Simulation summary

r2SCAN meta-GGA predicts that β-GaLiO2 has an energy to give off solid Li2O of 1.17 eV per formula unit.